Computed values

amorphous SiO2 with 4.1 OH per nm², reaction O-H* + Mo(PhEt)2 → O-Mo(PhEt)(PhEt·H)* (Mo(PhEt)2 = bis(ethylbenzene)molybdenum), 1.45 nm² cell, gas at 10 Pa by transition-state theory on r2SCAN+rVV10 (remark: this method missed its lab check on sticking probabilities; a lower path may exist; an approximate top, which may be no true saddle; one patch of a glass that a learned potential made; the product can fall back, so it assumes a further step that takes 1 s; the slab has a lower form) => log10 of the net rate per site in s⁻¹, ignoring competing reactions (150 °C) -3.3, log10 of the net rate per site in s⁻¹, ignoring competing reactions (250 °C) -5.6, log10 of the net rate per site in s⁻¹, ignoring competing reactions (350 °C) -7.2, log10 of the net rate per site in s⁻¹, ignoring competing reactions (450 °C) -8.4